Calculated properties

According to rSCAN, Al1 Ga1 P1 Sb1 (space group R3m, no. 160) (remark: doubtful) has a density of states within about 0.2 eV of the Fermi energy of 0.016 states/eV per atom.
At the LAK level, LaFeS3 (space group R3m) (at 6 GPa) shows a net magnetization of 0.0 Bohr magnetons per atom.